r2SCAN+rVV10 predicts that Au3KTe2 (P-3m1) has an electron mass (in the ab plane) of 0.49 m_e and an electron mass (along c) of 0.89 m_e.